DFT results

According to PBE+U, Cr<sub>3</sub>Nb<sub>5</sub>VO<sub>21</sub> (space group No. 8) has a lattice parameter along the a axis of 20.49 Å, a lattice parameter b of 3.849 Å, a unit cell dimension c of 12.06 Å and a β (conventional cell) of 121.0 deg. According to LDA, Ba<sub>2</sub>TiRuO<sub>6</sub> (space group No. 123) (remark: doubtful) has a magnetization M of 0.00 μB per atom. At the optB86b-vdW level, a freestanding sheet of Mo<sub>2</sub>SSe<sub>3</sub> (biaxial strain ε<sub>∥</sub> = -1.6%) shows a directionally averaged hole effective mass (harmonic mean) of 0.669 m_0. According to rev-vdW-DF2, ZnPTe<sub>3</sub> (space group No. 148) has a directionally averaged hole effective mass (harmonic mean) of 0.323 m_0. According to PET-OMAD-S (machine-learned potential), TaW<sub>3</sub>O<sub>8</sub> (space group No. 47) (under biaxial strain of -0.75% in the (100) plane) has a volume of 11.1 Å³/atom. According to PET-MAD-S 1.6 (machine-learned potential), alpha-quartz SiO<sub>2</sub> has a lowest optical phonon frequency at Γ (imaginary shown as negative) of 127.5 cm^-1. According to AM05, InVO4 (space group Cmmm) has a directionally averaged hole effective mass (harmonic mean) of 2.036 m_0. According to GFN1-xTB (tight binding), Ga4Al3As7 (space group R3m) (remark: without LO-TO splitting) has a maximum zone-center phonon frequency (no LO-TO splitting) of 357 cm^-1. According to PBEsol, HfTiN<sub>2</sub> (space group No. 187) (in the unit cell of HfZrN<sub>2</sub>) has a calculated bandgap of 0.00 eV. At the PBE level, Hf<sub>3</sub>TiC<sub>4</sub> (space group No. 47) (under biaxial strain of -1% in the (001) plane) shows a DOS near E<sub>F</sub> (about ±0.2 eV) of 0.136 states/eV per atom. According to LDA, In<sub>3</sub>P<sub>2</sub>As (space group No. 156) (under biaxial strain of -0.75% in the (0001) plane) has a volume of 25.3 Å³/atom. According to PBEsol, L12 AuAg<sub>3</sub> (space group No. 221) has a ρ<sub>calc</sub> of 12.95 g/cm^3, an average nearest-neighbor distance of 2.868 Å, a lattice parameter along the a axis of 4.057 Å and a mean Ag-site bond distance (CN = 12) of 2.868 Å.